First-principles data

When NpI3Br [Cmcm] is calculated with HSE, the computed smallest direct gap is 1.93 eV.